According to r2SCAN meta-GGA, Bi7Cu4S12 (C2/m) has a DOS at EF with SOC of 0.16 per eV per atom.